## gas-phase reaction SeH(NEt2) → SeH + NEt2
CCSD(T)//PBE0-D3(BJ) results
remark: not checked against measurements
bond dissociation enthalpy at 298 K: 202.7 kJ/mol

## Ti in place of one Al atom in the top plane of the Al-terminated γ-TiAl(110) surface, indices of the four-atom cell
rev-vdW-DF2 results
Δz of Ti from the topmost clean-surface atoms (positive outward): 0.10 Å
shift of Ti from its lattice site: 0.10 Å
d_min(Ti–Al): 2.79 Å
distance between Ti and its nearest Ti neighbour: 2.79 Å
AIM atomic charge q_Ti: 0.34 e
largest atomic displacement in the host lattice: 0.06 Å

## a-InGaZnO (In:Ga:Zn = 2:1:3), random atom, free of defects
HSE06 ΔSCF on r²SCAN geometries results
remark: not checked against measurements; a learned potential made the glass
ΔBE(In 3d) relative to the In mean in the defect-free film (max of 4 sites): 0.30 eV
1-standard-deviation spread of the In 3d XPS chemical shift over 4 sites: 0.26 eV
ΔEB(O 1s) relative to the O average in the defect-free film (mean of 16 sites): 0.04 eV
ΔBE(O 1s) relative to the O mean in the defect-free film (min of 16 sites): -1.18 eV
ΔBE(O 1s) relative to the O mean in the defect-free film (max of 16 sites): 0.77 eV
1-standard-deviation spread of the O 1s XPS chemical shift over 16 sites: 0.48 eV

## conversion of Si₂H₆* and I* into SiH₃SiH₂* and HI* over the silicon-terminated (101̄1) facet of hexagonal MoSi₂
optB88-vdW//rev-vdW-DF2 results
remark: not checked against measurements; the surface itself rearranges; a bond is so stretched that an adsorbate may be little more than its pieces
surface reaction energy ΔE, each adsorbate in its own cell: 0.75 eV

## intermetallic CoAl (Pm3̄m, no. 221), interstitial C diffusion, at the top of the highest barrier on the 3D diffusion pathway, 4 Co and 2 Al neighboring C
r²SCAN results
remark: run without spin, though r2SCAN would give the crystal moments
d_min(C-Co): 1.81 Å
d_min(C-Al): 1.86 Å
distance from C to the nearest ideal Al lattice site: 1.52 Å
carbon hopping distance: 1.41 Å

## a-InGaZnO (In:Ga:Zn = 4:2:3), O atom (neighbours Ga at 1.93 Å (which has 4 O), Zn at 1.94 Å (3 O), Zn at 2.00 Å (4 O), Zn at 2.16 Å (4 O); 2.61 Å from the defect) at an O vacancy (charge +2; the missing O was bonded to 2 In and 2 Zn; nearest metals Zn at 2.3 Å, In at 2.5 Å, Zn at 2.6 Å, In at 3.1 Å and In at 3.3 Å)
LAK ΔSCF on r²SCAN geometries results
remark: not checked against measurements; a learned potential made the glass; without the cell's charged background, about 0.2 eV higher per unit of positive charge
ΔBE(O 1s) relative to the O mean in the defect-free film: 0.61 eV

## Nb₂O₅ in the amorphous state, one Ar atom
transition-state theory on rev-vdW-DF2 on r²SCAN+rVV10 geometries results
remark: not checked against measurements; a learned potential made the glass; uncertain by an order of magnitude or more; a real film may be far more permeable; in some cells the top is approximate, as no saddle converged
base-10 logarithm of the dilute-gas permeability P in mol/(m s Pa) at 25 °C, median across 5 cells: -53.6
base-10 logarithm of the dilute-gas permeability P in mol/(m s Pa) at 200 °C, median across 5 cells: -39.0
base-10 logarithm of the dilute-gas permeability P in mol/(m s Pa) at 400 °C, median across 5 cells: -31.7

## gas-phase dissociative electron attachment e⁻ + MgH(vinyl) → Mg(vinyl) + H⁻
r²SCAN-D4//ωB97X-D3(BJ) results
remark: not checked against measurements
thermodynamic energy threshold E_thr at 0 K: 2.16 eV

## cyclo[CH(CH₂CH₃)CH₂CH₂CH₂CH₂]* + * → cyclo[C(CH₂CH₃)CH₂CH₂CH₂CH₂]* + H* over Rh(111)
optB88-vdW//rev-vdW-DF2 results
remark: not checked against measurements
surface reaction energy ΔE, each adsorbate in its own cell: 0.30 eV

## gas-phase dissociative electron attachment e⁻ + AlF3(NHMe2) → AlF2(NHMe2)⁻ (as loosely held pieces) + F
PBE0-D3(BJ)//ωB97X-D3(BJ) results
remark: not checked against measurements
thermodynamic energy threshold E_thr at 0 K: 6.01 eV

## antipolar Pbca-ZrO₂ with 6.25% of the host cations replaced by gadolinium and 1.56% of the oxygen sites left vacant to compensate, epitaxially strained to the (001) plane of the polar phase at -1% biaxial strain, in its own lowest-energy orientation, single Zr₃₀Gd₂O₆₃ SQS
LDA results
remark: not checked against measurements
shortest pseudocubic lattice parameter: 4.992 Å
intermediate pseudocubic lattice constant: 5.091 Å
maximum pseudocubic lattice parameter: 5.164 Å

## gas-phase negative ion formation via e⁻ + ReO₃Br → ReO₂Br + O⁻
PBE0-D3(BJ)//ωB97X-D3(BJ) results
remark: not checked against measurements
thermodynamic energy threshold E_thr at 0 K: 4.60 eV

## H–acac bond cleavage in adsorbed Hacac to give acac* and H* on the (110) face of Mo, Hacac: acetylacetone (enol), acac: acetylacetonate
harmonic transition-state theory on r²SCAN+rVV10//rev-vdW-DF2 results
remark: the same calculation in rev-vdW-DF2 missed its lab check on barriers
log10 of the rate constant of the forward reaction in s⁻¹ at 200 °C: 8.1
log10 of the rate constant of the forward reaction in s⁻¹ at 300 °C: 9.1
log10 of the rate constant of the forward reaction in s⁻¹ at 400 °C: 9.8
lg(k_rev/s⁻¹) at 300 °C, site-normalised, unit coverages: -3.5
log10 γ at 300 °C, γ = reaction probability per gas-surface collision: 0.0

## the gas-phase dissociation HfMe3 → HfMe2 + CH3
CCSD(T)//ωB97X-D3(BJ) results
remark: not checked against measurements; the spin-orbit correction may lower a closed shell slightly too much
bond dissociation energy at 0 K: 2.92 eV

## H⁺ fragment ion production via e⁻ + SnHI₂ → SnI₂ + H⁺ + 2e⁻ in the gas phase
CCSD(T)//ωB97X-D3(BJ) results
remark: not checked against measurements
thermodynamic energy threshold E_thr at 0 K: 14.80 eV

## reaction Cu(iPr-amd)* → Cu* + iPr-amd* on Al-terminated θ-CuAl2(001), iPr-amd: N,N'-diisopropylacetamidinate
harmonic transition-state theory on RPBE//rev-vdW-DF2 results
remark: the saddle has no imaginary mode on a rigid slab
log10 of the rate constant of the forward reaction in s⁻¹ at 200 °C: 4.2
log10 of the rate constant of the forward reaction in s⁻¹ at 300 °C: 5.7
log10 of the rate constant of the forward reaction in s⁻¹ at 400 °C: 6.7
log10 γ at 300 °C, γ = reaction probability per gas-surface collision: 0.0

## heavily doped SiGe (F-43m) with 3.12% substitution of Ge by Al ([Al] = 7.3×10²⁰ cm⁻³), ordered alloy supercell, periodic charge-neutral doping, pristine r2SCAN lattice constants, SOC not included
TASK on r²SCAN geometries results
remark: not checked against measurements
free-hole count per dopant: 1

## gas-phase reaction Ti(MeCp)H3 → Ti(MeCp)H2 + H
ωB97M(2)//PBE0-D3(BJ) results
remark: not checked against measurements
bond dissociation enthalpy at 298 K: 240.8 kJ/mol

## phosphosilicate glass with one P to eight Si (modelled as Si32P4O74), one triplet O2 molecule, at one cell's bottleneck, in a ring of 9 Si, 1 P and 10 O atoms, centred 2.06 Å from the nearest atom of the undisturbed glass, closest contact O to O 2.51 Å
PBE0-D3(BJ) on r²SCAN+rVV10 geometries results
remark: not checked against measurements; the glass is a bond-switching model; the search can miss sites where the gas takes an electron or reacts
permeation barrier (highest point on the lowest-barrier path through the glass, relative to the free gas): 0.72 eV
diffusion barrier (highest point on the lowest-barrier path through the glass, relative to the lowest-energy site): 0.85 eV

## P63mc phase of GaN incorporating 1.2×10²¹ Si atoms per cm³ in place of 2.78% of its N atoms, regularly spaced neutral dopants, constrained to the pristine r2SCAN cell, no SO coupling
LAK on r²SCAN geometries results
remark: not checked against measurements
calculated energy gap of the pure host crystal: 2.704 eV

## Cu(111) (clean surface), (cyclopentadienyl)tris(dimethylamido)hafnium adsorbed on a full inhibitor layer of benzotriazole (bound by benzotriazole → C6H4N3* + ½ H2; 4.7 per nm²), less one molecule per cell,, surface cell area 1.48 nm²
rev-vdW-DF2//r²SCAN+rVV10 results
remark: not checked against measurements
E_ads of the molecule (negative = bound): -0.67 eV

## Hf₀.₅Zr₀.₅O₂:(Sc,Ta) in the polar Pca2₁ phase, on 6.25% and 6.25% of cation sites respectively, zero external stress, random alloy modelled by one Hf₁₄Zr₁₄Sc₂Ta₂O₆₄ SQS
LDA results
remark: not checked against measurements
direction-averaged optical permittivity: 5.39

## Ruddlesden-Popper-type Ba₄Sn₃O₁₀, I4/mmm, fully optimized at zero pressure, axes referred to the Ruddlesden-Popper aristotype, a ≤ b
LDA results
remark: not checked against measurements
mean bridging-anion bond angle between neighbouring octahedra: 179.1 °

## the gas-phase dissociative electron attachment e⁻ + GaMe(OEt) → Ga(OEt) + CH3⁻
CCSD(T)//ωB97X-D3(BJ) results
remark: not checked against measurements
thermodynamic energy threshold E_thr at 0 K: 0.82 eV